{"compound": "a-SiO2 (4.1 OH/nm²)", "system": "reaction O-H* + Hf(OiPr)4 → O-Hf(OiPr)3* + iPrOH (Hf(OiPr)4 = tetraisopropoxohafnium) at a full inhibitor layer of bis(dimethylamino)dimethylsilane (bound by SiMe2(NMe2)2 + H* → SiC4H12N* + C2H7N; 2.1 per nm²), less one molecule per cell,, in-plane cell area 1.45 nm², pressure of the gas 10 Pa", "method": "transition-state theory on rev-vdW-DF2//r2SCAN+rVV10", "remark": "not checked against measurements; one patch of a glass that a learned potential made; the reference layer relaxed to a lower form; the separated products may be too high; the slab has a lower form; with estimated vibrations", "Arrhenius activation energy of desorption of the gaseous product (250 °C) [eV]": 0.73, "log10 of the rate constant of desorption of the gaseous product in s⁻¹ (250 °C)": 10.5}